According to PBE, Ti7CN6 (space group R-3m) (uniaxially strained by -2.4% along [0001]) has an avg. transverse strain εT of 0.619 %. At the PBE level, AlWTi (space group P-6m2) shows a mean atomic volume of 16 Å³/atom.